DFT results

formula  symmetry  theory  result  expt.
tungsten nitride (WN)  P6₃mc  DFT-PBEsol  volumetric mass density 16.42 g/cm3; mean nearest-neighbour distance 2.155 Å; lattice parameter a 5.675 Å; c 5.740 Å; mean bond length between the W site and its 6 nearest neighbours 2.180 Å  WN (phase not stated): density = 15940 kg/m³
niobium oxide (Nb₂O₅)  P2₁/m  PBE+D3(BJ)  volumetric mass density 4.887 g/cm3; mean nearest-neighbour distance 1.843 Å; lattice parameter a 6.691 Å; b lattice parameter 3.809 Å; c 7.089 Å; conventional unit-cell parameter β 90.14 deg  Nb2O5 (monoclinic): density = 4.6 g/cm³